First-principles data

compound; symmetry; case; functional; remark; result
a single Ir adatom on Si(100)-(2×1), with one Cl on each dimer atom; -; -; r2SCAN+rVV10; "this method missed its lab check on barriers; the adatom is metastable, as it's lower once it enters or rearranges the surface; it may sink or react before it hops; it lies within the top layers, so is no ordinary adatom; the saddle lies beneath the surface"; hopping diffusion barrier E_hop along the lowest-barrier direction 1.262 eV
molybdenum (Mo); Im3̄m; surface step with line direction [001] on the (110) plane, unreconstructed, one layer high, from the vicinal (210) surface with terraces 6.6 Å wide; r2SCAN+rVV10 on rescaled PBEsol geometries; this method missed its lab check; "ledge formation energy per edge repeat unit 732 meV; step line energy 232.4 meV/Å"
one added water molecule (whole or as two hydroxyls) in amorphous Ga-Zn oxide (Ga:Zn = 2:1); -; at a site beside a void where it rests at charge 0 as a whole molecule, with O bonded to Zn at 2.14 Å, Fermi level at the conduction band minimum, against water vapour; HSE06; "a learned potential made the glass; not checked against measurements, and a related check on crystals missed; without dispersion; one site in one model"; formation energy of the defect in the 0 charge state -0.46 eV
MoF₆ bound to hydroxylated bixbyite-phase Y₂O₃(111), areal density of bridging OH 3.1/nm²; -; coverage 0.52 per nm², intact; r2SCAN+rVV10; "not checked against measurements; a bond of the surface opens"; E_slab+ads − E_slab − E_ads,free -3.99 eV
CH₂-bridged OSG (SiCOH) with CH₂ at 25% of the bridging sites (modeled as Si₃₂C₁₆O₄₈H₃₂); -; one NO molecule, at one cell's bottleneck, in a ring of 8 Si, 2 C and 6 O atoms, centred 1.35 Å from the nearest atom of the undisturbed glass, closest contact O to H 2.33 Å; transition-state theory on r2SCAN+rVV10; "not checked against measurements; the glass is a bond-switching model; the search can miss sites where the gas takes an electron or reacts; uncertain by an order of magnitude or more; a real film may be far more permeable"; "cell-specific log10 permeability (mol/(m s Pa), dilute gas, T = 25 °C) -21.2; cell-specific log10 permeability (mol/(m s Pa), dilute gas, T = 200 °C) -18.9; cell-specific log10 permeability (mol/(m s Pa), dilute gas, T = 400 °C) -17.7"
CuAu3; Pm-3m; (111) top surface, current along [10-1], single crystal with fully diffuse surfaces; r2SCAN + a Boltzmann size-effect model; "not checked against measurements; its bulk resistivity comes from a calculation that missed its lab check"; "resistivity of a 5 nm wide square wire at 295 K 24.1 μΩ-cm; resistivity of a 10 nm wide square wire at 295 K 14.7 μΩ-cm; resistivity of a 20 nm wide square wire at 295 K 9.86 μΩ-cm"
vanadium disilicide (VSi₂); P6₂22; unsupported 0.63-nm-thick nanosheet with (0001) faces, made, 3 atomic layers; r2SCAN; magnetic here, unlike the bulk, perhaps spuriously; "max. site magnetic moment 1.39 μB; algebraically smallest magnetic moment on any atom (largest moment defined as positive) -0.03 μB; signed sum of atomic magnetic moments in the 9-atom cell 2.79 μB"
bare Ru(0001); -; "surface Ru atom (bonded to 9 Ru, and to C of the adsorbate; level with the adsorbate-free surface's top heavy atom; one of 3 alike) beside intact adsorbed aniline, coverage 0.99 per nm²"; r2SCAN on r2SCAN+rVV10 geometries; -; "Bader effective charge of ruthenium in the ground state 0.08 e; Bader charge on Ru in the core-hole state, including the charge of the hole -0.21 e"
isolated Mg⁰–Sb⁰ atom pair; -; lowest electronic state found, head-on collision, by centre-of-mass energy; scalar-relativistic ωB97M-V; "not checked against measurements; the basis may hold a barely bound electron too tightly"; minimum internuclear distance at a collision energy of 3000 eV 0.3549 angstrom
Ga-doped wurtzite Al₀.₆₇Sc₀.₃₃N with Ga on 16.7% of cation sites; -; (0001) film at +1% biaxial strain, one quasi-random Al24Sc16Ga8N48 cell, uniform polarization reversal through the layered hexagonal structure; LDA; not checked against measurements; "polarization reversal barrier 166.6 meV per formula unit; reaction energy of polarization switching, E_final − E_initial, without dopant rearrangement 2.6 meV per formula unit"
β-Si3N4(0001) with 6.0 NH2 and 6.0 NH per nm²; -; "band of the Si-N stretch of NH2 bonded to Hf and Si (mixed with the motion of the slab's own bonds; 4 modes per cell) at the reacting site after the step N-HfCl3* + NH3 → N-HfCl2(NH2)* + HCl (earlier: HfCl4 binds at N-H and loses Cl as HCl), 1.5 nm² cell"; r2SCAN+rVV10; "not checked against measurements; the product may have lower forms; less sure, as it couples to atoms that were held"; IR intensity per cell with the field normal to the surface 94 km/mol
gas-phase reaction GeCl4 + H2O → GeCl3(OH) + HCl; -; -; ωB97M-V//PBE0-D3(BJ); not checked against measurements; "ΔH(298 K) of reaction 24.7 kJ mol⁻¹; ΔG (298 K, 1 bar) 19 kJ mol⁻¹; ΔG (500 K, 1 bar) 14 kJ mol⁻¹; ΔG (700 K, 1 bar) 10 kJ mol⁻¹"